Computed values

hybrid DFT (HSE06) predicts that the complex formed by Mg incorporated on the Al sublattice and Si incorporated on the Al sublattice (Mg_Al–Si_Al) in w-AlN (charge +1, spin 1/2, about C1 symmetry, nucleus: Al with 4 N at 1.86 to 1.91 Å, 1.91 Å from the atom with the most spin) (remark: the isotropic part lacks core polarization) has a ²⁷Al isotropic hyperfine coupling constant of -26.2 MHz and a ²⁷Al anisotropic hyperfine constant b (A∥ = a + 2b) of 1.02 MHz.
DD-PBE0 on HSE06 geometries gives the complex formed by Ga incorporated on the Al sublattice and the O vacancy (Ga_Al–V_O) in θ-Al2O3 (charge +1, spin 1/2, on the Al site with 4 O at a mean 1.77 Å and the O site with 3 Al at a mean 1.83 Å, about Cs symmetry, nucleus: Al with 5 O at 1.83 to 1.96 Å, 3.36 Å from the atom with the most spin, mean of 2 alike) (remark: this charge is never the stable one; the isotropic part lacks core polarization) a ²⁷Al isotropic hyperfine coupling constant of 14.0 MHz and a ²⁷Al anisotropic hyperfine constant b (A∥ = a + 2b) of 3.52 MHz.
hybrid DFT (HSE06) gives the complex formed by Al incorporated on the Ti sublattice and Ga incorporated on the Ti sublattice (Al_Ti–Ga_Ti) in rutile (TiO2) (charge -1, spin 1/2, about C1 symmetry, nucleus: Al with 6 O at 1.86 to 1.96 Å, part of the defect, 1.96 Å from the atom with the most spin) (remark: this charge is never the stable one; the isotropic part lacks core polarization) a ²⁷Al isotropic hyperfine coupling constant of -18.5 MHz and a ²⁷Al anisotropic hyperfine constant b (A∥ = a + 2b) of 1.05 MHz.
hybrid DFT (HSE06) predicts that Al on Zr's site next to Al on Zr's site in monoclinic ZrO2 (P21/c) (charge -1, spin 1/2, about C1 symmetry, nucleus: Al with 4 O at 1.84 to 1.88 Å, part of the defect, 2.65 Å from the atom with the most spin) (remark: this charge is never the stable one; the isotropic part lacks core polarization) has a ²⁷Al isotropic hyperfine coupling constant of -11.9 MHz and a ²⁷Al anisotropic hyperfine constant b (A∥ = a + 2b) of 0.35 MHz.
hybrid DFT (HSE06) predicts that Al on B's site next to C on B's site in h-BN (P63/mmc) (at the measured lattice, charge 0, spin 1/2, about C1 symmetry, nucleus: Al with 4 N at 1.75 to 2.09 Å, part of the defect, 2.72 Å from the atom with the most spin) (remark: the isotropic part lacks core polarization) has a ²⁷Al isotropic hyperfine coupling constant of 23.7 MHz and a ²⁷Al anisotropic hyperfine constant b (A∥ = a + 2b) of 2.60 MHz.